DFT results

Calculations on Al2B3N5 [Imm2, orthorhombic] with HSE06 hybrid DFT yield a computed energy gap of 4.48 eV.
With SCAN, we obtain for Ni2CuSi [I4/mmm, tetragonal] a computed energy gap of 0.00 eV.
With HSE06 hybrid DFT, we obtain for In3GaSbAs3 [Amm2, orthorhombic] (+3.6% biaxial strain in (100), no Poisson relaxation) a computed energy gap of 0.00 eV.
With DSH+SOC, we obtain for Rb3TlCl4 [I4/mmm, tetragonal] a computed energy gap of 5.80 eV.
Calculations on Hf3CuAl3Si2 [P-62m, hexagonal] with HISS yield a computed energy gap of 0.00 eV.
With r2SCAN+rVV10, we obtain for BaRhCoP2 [I-4m2, tetragonal] (at the lattice parameters of BaRhCoAs2) a computed energy gap of 0.00 eV.
Experimentally, CdS (wurtzite, zincblende) has a band gap of 2.42 eV (300 K, direct). With SCAN0, we obtain for rock-salt cadmium monosulfide [Fm-3m, cubic] a computed energy gap of 2.17 eV.
With DFT-LDA, we obtain for ordered GeS0.5Te0.5 [Cm, monoclinic] (biaxial ε∥ = +1%, (100) plane) a computed energy gap of 0.35 eV.